Calculated properties

| Crystal | Space group | Case | Functional | Result |
|---|---|---|---|---|
| CaCoRuGe2 | I-4m2 | - | MACE-MPA-0 (machine-learned potential) | frequency of the lowest Γ-point optical mode (negative values denote imaginary frequencies) 116.8 cm-1 |
| Bi₂CdK₄ | R3̄m | - | DFT (r2SCAN) | frequency of the lowest Γ-point optical mode (negative values denote imaginary frequencies) 18.81 cm-1; lattice thermal conductivity (κxx + κyy + κzz)/3 at room temperature 0.793 W/m·K; phonon thermal conductivity perpendicular to the c-axis at room temperature 0.861 W/m·K; c-axis phonon thermal conductivity κph at room temperature 0.658 W/m·K; average κL at room temperature (isotopically pure) 0.794 W/m·K |
| HgBaSe₂ | Amm2 | -1% uniaxial strain along [100] | DFT (r2SCAN) | frequency of the lowest Γ-point optical mode (negative values denote imaginary frequencies) 23.24 cm-1; mean clamped-ion dielectric constant 6.689; zero-frequency electronic refractive index (directional average) 2.586 |
| AgPO₃ | C2/m | - | DFT (PBEsol) | frequency of the lowest Γ-point optical mode (negative values denote imaginary frequencies) 51.04 cm-1 |